DFT results

Q: What does DFT-PBE give for a Ba2 Rh1(111) slab in No. 225?
A: The workfunction is 2.1 eV.